PBEsol ΔSCF on r2SCAN+rVV10 geometries predicts that a surface Al atom (bonded to F and 3 O, and to 2 F of the adsorbate; 3.4 Å below the adsorbate-free surface's top heavy atom) beside intact adsorbed SiF4 on amorphous Al2O3 surface at a coverage of 7.2 F atoms per nm² (adsorbed at an areal density of 0.90/nm²) (remark: its lab check passed, but had no case like this; one small patch, and a learned potential made the glass; the surface is metastable, as it has a lower form; its calibration, in a metal, may not carry over; at best metastable, as a reacted form is lower; a bond of the surface opens) has a core-level Al 2p3/2 binding energy (from the vacuum level of the adsorbate-free surface, calibrated to one measured line) of 81.47 eV.